ordered PtGe0.25Si0.75 (Cm), applied [100]–[001] shear of +4.5%; PET-OMat-S (machine-learned potential); strain energy E_s: 8.893 meV atom⁻¹; shear stress component: 3.962 GPa
Ti5Al2C3 MAX phase, +1.5% isotropic strain within the (0001) plane; revTPSS; theoretical VBM–CBM gap: 0.00 eV
ordered Hf0.5Ti0.5S2 (P2/m), applied [010]–[001] shear of +2.25%; CHGNet 0.3.0+D3(BJ) (machine-learned potential); strain energy E_s: 1.217 meV atom⁻¹; shear stress component: 0.843 GPa
PbMgZr2O6 (R3m); SevenNet-0 (machine-learned potential); cell volume per atom: 15.1 Å³ per atom
ordered Hf0.4Zr0.6N (I4/mmm); PET-OMat-S (machine-learned potential); Voigt–Reuss–Hill shear modulus: 130.9 GPa; E_VRH: 333.0 GPa; elastic stiffness coefficient c11: 408.7 GPa; elastic stiffness coefficient c12: 204.4 GPa; elastic stiffness coefficient c13: 116.0 GPa; elastic stiffness coefficient c33: 501.3 GPa
IrPt3Ni4Si8 (Pm); SevenNet-0 (machine-learned potential); formation energy: -0.60 eV/atom
YGaAl2N4 (P3m1); revPBE; electron effective mass: 0.24 m0
CaZn2P2 (P-3m1), ε = -3% along [0001], all other strain components zero; PBEsol (remark: without LO-TO splitting); highest optical phonon frequency at Γ: 312 cm^-1